DFT results

an optimally tuned hybrid (PBE-based, with a spin-orbit correction) run on BaYAuTe3 (Cmcm) finished: calculated difference between the minimum direct gap and the fundamental gap with the optimally tuned hybrid functional = 0.30 eV